Calculated properties

| crystal | symmetry | case | theory | remark | computed band-gap energy [eV] |
|---|---|---|---|---|---|
| TlGeSbBr6 | P312 | (11-20) slab, 7.1 Å slab | HSE06 | doubtful: the cells may differ in a second way, such as a distortion that only some of them made, so their differences needn't come from the stated change | 3.3 |